Simulation summary

- In-Ga-O in the amorphous phase (In:Ga at. ratio 1:2), O atom (neighbours Ga at 1.84 Å (which has 5 O), Ga at 1.90 Å (5 O), In at 2.12 Å (6 O)), defect-free, quenched sample 4, 1 eV broadening, energy scale calibrated to ZnO's measured peak: LAK with a full core hole on r²SCAN geometries (remark: such values missed their lab check; a learned potential made the glass) E_onset (O K-edge, σ = 0.25 Mb) 532.32 eV, O K-edge absorption centroid position in the 528–548 eV window 539.03 eV, energy position of peak 1 of 2 in the O K-edge X-ray absorption near-edge structure 534.1 eV, O K-edge NEXAFS peak energy (2nd peak out of 2) 540.6 eV
- Li-substituted wurtzite ZnO, 4.17% on cation sites, with 2.08% of O sites vacant to compensate, stress-free, one quasi-random Zn46Li2O47 cell, single domain: HSE06 hybrid DFT (remark: the same calculation in r2SCAN+rVV10 missed its lab check) piezoelectric charge coefficient (d33) 10.6 pm/V, piezoelectric charge coefficient (d31) -5.1 pm/V, piezoelectric charge coefficient (d15) -10.4 pm/V, thin-film piezoelectric coefficient d33,f along c, substrate-clamped 5.67 pm/V
- In-Zn-O in the amorphous phase (In:Zn at. ratio 1:3), O atom (bonded to 1 In and 3 Zn; to 1 In and 4 Zn without the defect; 2.77 Å from the defect) at an O vacancy holding one H (charge -1; as H on metal; the missing O was bonded to 1 In and 3 Zn; nearest metals In at 1.7 Å, Zn at 1.9 Å, Zn at 2.0 Å, Zn at 2.2 Å and Zn at 3.1 Å): HSE06 on r²SCAN geometries (remark: such values missed their lab check; a learned potential made the glass; it may ionize in a larger cell; metals trap two of the electrons, and in HSE06 such forms are almost never as stable as charge +1) ¹⁷O quadrupole coupling C_Q (eQV_zz/h) 2.86 MHz
- hydroxylated α-Al2O3(0001) with a bridging OH density of 15.3 nm⁻², band of the O-H stretch of weakly hydrogen-bonded OH bonded to two Al (2 modes per cell) at the reacting site before the step O-H* + (O)2MoF4* → (O)3MoF3* + HF (earlier: MoF6 binds at O-H and loses F as HF, then the grafted group loses F as HF to another O-H), 1.4 nm² cell: r²SCAN+rVV10 (remark: not checked against measurements) IR band intensity per simulation cell (electric field along the surface normal) 49 km/mol